Calculated properties

| Formula | Symmetry | Functional | Electric field gradient (EFG) V$_{zz}$ at potassium nuclei [×10²¹ V/m²] | η$_{Q}$(K) | K quadrupolar coupling magnitude [MHz] | Highest K NQR frequency [MHz] | Electric field gradient (EFG) V$_{zz}$ at yttrium nuclei [×10²¹ V/m²] | η$_{Q}$(Y) |
|---|---|---|---|---|---|---|---|---|
| KYHP$_{3}$O$_{10}$ | P$\bar{1}$, #2 | r²SCAN | -2.20 | 0.75 | 3.20 | 1.74 | -3.00 | 0.84 |